DFT results

Task: estimate the HISS result for a Si vacancy near the interface of SiO2 on Si0.75Ge0.25(110) strained to Si (6.5 Å into the Si0.75Ge0.25 from interface 2, at a site bonded to 2 Ge + 2 Si) (remark: one site in one model; one charge is only metastable; a nearby site is lower; a lower state of another sort isn't counted; the same calculation in HSE06 missed its lab check).
Answer: transition level above valence band of Si0.75Ge0.25 (-1/-2) 1.27 eV

Q: What does TASK give for a missing Si atom near the interface of pseudomorphic Si on Si0.75Ge0.25(001) (7.6 Å into the Si0.75Ge0.25 from interface 1, at a site bonded to 1 Ge + 3 Si) (remark: one site in one model; the same calculation in HSE06 missed its lab check)?
A: The transition level above valence band of Si0.75Ge0.25 (-1/-2) is 0.67 eV.

Q: What does TASK give for V_Ge near the interface of HfO2 over SiO2 on Si0.75Ge0.25(001) biaxially strained to Si (3.1 Å into the Si0.75Ge0.25 from interface 4, the lower (001) face of Si0.75Ge0.25 against SiO2, at a site bonded to 2 Ge + 2 Si) (remark: one site in one model; one charge is only metastable; not converged with the cell's size; the same calculation in HSE06 missed its lab check)?
A: The transition level above valence band of Si0.75Ge0.25 (+2/+1) is -0.48 eV and the transition level above valence band of Si0.75Ge0.25 (+1/0) is -0.17 eV.